Calculated properties

| Formula | Case | Functional | Remark | E_vac − E_VBM [eV] |
|---|---|---|---|---|
| WSSe | 2D sheet, biaxial strain ε∥ = +3.2% | HSE06@PBE | doubtful | 5.13 |
| BiSbTe3 | 2D sheet | DFT-PBEsol | - | 5.10 |